First-principles data

two-atom system of uncharged Be and W in free space, lowest electronic state found, spin-unrestricted by scalar-relativistic PBE0 (remark: unlike r2SCAN's) -> net number of unpaired spins (0.25 Å apart) 2, net number of unpaired spins (0.3 Å apart) 2, net number of unpaired spins (0.35 Å apart) 2
gas-phase electron-impact dissociative ionization e + RuOCl → RuCl⁺ + O + 2e by ωB97M-V//ωB97X-D3(BJ) (remark: not checked against measurements; a ground state's spin is unsure) -> thermochemical threshold energy at 0 K 12.67 eV
NiAl (nickel monoaluminide) (Pm-3m, no. 221), Zr_Al by r2SCAN + defect scattering theory (remark: not checked against measurements) -> residual resistivity in the dilute limit 7.96 μΩ cm per at.%
two-atom system of uncharged Mn and La in free space, lowest electronic state found, spin-unrestricted by scalar-relativistic CCSD(T) (remark: unlike r2SCAN's) -> net number of unpaired spins (0.4 Å apart) 2, net number of unpaired spins (0.45 Å apart) 2, net number of unpaired spins (1.6 Å apart) 0.00
β-gallium oxide, Zn_Ga, charge +1, spin 1, on the Ga site with 4 O at a mean 1.84 Å, about Cs symmetry, nucleus: Ga with 6 O at 1.92 to 2.06 Å, 2.04 Å from the atom with the most spin, mean of 2 alike by HSE06 hybrid DFT -> net spin on the atom (in its Voronoi cell) -0.005 electrons, net s spin on the atom (in its PAW sphere) -0.003 electrons, net p spin on the atom (in its PAW sphere) -0.005 electrons
single Cu adatom on Cu(110) with 3% in-plane biaxial tension by transition-state theory on PBEsol with r2SCAN+rVV10's prefactor (remark: not checked against measurements) -> rate per path of hopping in the easiest direction (25 °C) 4.1e+07 s⁻¹, rate per path of hopping in the easiest direction (100 °C) 3.7e+08 s⁻¹, rate per path of hopping in the easiest direction (250 °C) 4.4e+09 s⁻¹, rate per path of hopping in the easiest direction (400 °C) 1.8e+10 s⁻¹
clean RuAl(110), C atom (in C6H15NSi; bonded to 3 H and C; one of 4 alike) of reacted SiH3(NiPr2) (split into C6H15NSi (on Al and Ru) and 2 × H (on Ru)), coverage 1.00 per nm² by r2SCAN+rVV10 (remark: other products may be lower) -> bond length C-H 1.09 Å, bond length C-C 1.53 Å, height above the adsorbate-free surface's top heavy atom 4.4 Å
the reaction RuCp(CO)* → Ru(CO)* + (Cp)* on Ru(10-15) by rev-vdW-DF2 -> Ru-C distance in the transition state (breaking bond) 2.34 Å, magnitude of the transition state's imaginary frequency (rigid slab) 71 cm-1, net Bader charge on the adsorbate in the transition state -0.72 e, zero-point correction to the forward barrier -0.12 eV
methyl-terminated amorphous SiO2 with residual OH (2.8 Si-CH3 and 1.4 OH per nm²), a model of SiOCH, reaction O-H* + SiH3(NiPr2) → O-SiH3* + HNiPr2 (SiH3(NiPr2) = (diisopropylamino)silane), 1.45 nm² cell, gas at 10 Pa by transition-state theory on r2SCAN+rVV10 (remark: this method missed its lab check on sticking probabilities; one patch of a glass that a learned potential made; the slab may have a lower form) -> Arrhenius activation energy of the reaction from the adsorbed state (250 °C) 0.37 eV, log10 of the prefactor of the reaction from the adsorbed state in s⁻¹ (250 °C) 11.8, log10 of the rate constant of the reaction from the adsorbed state in s⁻¹ (250 °C) 8.2, log10 of the reverse rate constant in s⁻¹ (250 °C) 3.8, log10 of the reaction probability per collision (250 °C) -4.1
3-atom molybdenum nucleus on the surface of monolayer MoSe2 by r2SCAN+rVV10 (remark: this method missed its lab check; reactions weren't searched for, so a lower one may exist) -> energy of a form that breaks surface bonds, relative to the lowest intact form -3.50 eV
amorphous In-Ga-Zn oxide (In:Ga:Zn = 1:3:2), Zn atom (bonded to 4 O; 3.81 Å from the defect) at an O vacancy holding two H (charge +2; as one H on metal and a hydroxyl; the missing O was bonded to 1 In, 1 Ga and 2 Zn; nearest metals Ga at 1.7 Å, Zn at 2.1 Å, Zn at 2.3 Å, In at 2.8 Å and Ga at 3.5 Å) by r2SCAN meta-GGA (remark: such values missed their lab check; a learned potential made the glass) -> quadrupole coupling C_Q of ⁶⁷Zn 26.6 MHz, field-gradient asymmetry η 0.43
clean monoclinic HfO2(-111) slab, surface Hf atom (bonded to 6 O, and to C of the adsorbate; 0.8 Å below the adsorbate-free surface's top heavy atom) beside intact adsorbed AlEt3, coverage 0.76 per nm² by r2SCAN ΔSCF on r2SCAN+rVV10 geometries (remark: its lab check passed, but had no case like this; its calibration, in a metal, may not carry over; less sure for a transition metal in a compound) -> core-level Hf 4f7/2 binding energy (from the vacuum level of the adsorbate-free surface, calibrated to one measured line) 21.61 eV
(111) surface of silicon with one F atop every top-layer Si atom, etch step (*Si)3SiF + Cl(g) → (*Si)2SiClF + *Si• (Cl• breaking the Si-Si back bond), 1.15 nm² cell by r2SCAN+rVV10 (remark: this method missed its lab check on barriers; a barrierless path may exist; its electronic state is in doubt; semilocal DFT tends to lower or remove radicals' barriers; the saddle may be that of another motion; without the halogen atom's spin-orbit coupling) -> transition-state energy (relative to the separated reactants) -1.31 eV
the aqueous cleavage of the Si-O bond of Si(CH3)3-OH (a cluster model of a low-k organosilicate) by H3PO4, 3 further explicit waters, etchant at 1 mol/L, direct path with no adduct by LC-ωPBE-D3(BJ)/SMD//B3LYP-D4 (remark: this method missed its lab check; a structure keeps a stray imaginary mode) -> Gibbs energy barrier at 25 °C (largest rise from the reactants or any minimum reached first) 87.9 kJ/mol, log10 of the Eyring rate per bond in s⁻¹ (25 °C, 1 mol/L of etchant) -2.6
a-Ta2O5 (4.7 OH/nm²), reaction [C6H5N]H* + Ru(EtCp)2 → [C6H5N]Ru(EtCp)* + EtCpH (Ru(EtCp)2 = bis(ethylcyclopentadienyl)ruthenium) at a full inhibitor layer of aniline (bound by aniline + OH* → C6H6N* + H2O; 3.9 per nm²), less one molecule per cell,, 1.27 nm² cell, gas at 10 Pa by transition-state theory on optB88-vdW//r2SCAN+rVV10 (remark: not checked against measurements; crowded by its periodic images; one patch of a glass that a learned potential made; the slab has a lower form; with estimated vibrations) -> log10 of the rate constant of the reaction from the adsorbed state in s⁻¹ (250 °C) -12.7
InGaZnO4 (P2/m), Cr on Ga's site, with its cations ordered, net spin 1 μB at charge +2 and 2 μB at charge +1 by DD-r2SCAN + one-dimensional multiphonon theory with HSE06 coupling (remark: other routes probably dominate; such values missed their lab check badly, and real capture can be far faster) -> direct multiphonon capture cross-section at 300 K (hole capture at charge +1) 2.3e-21 cm²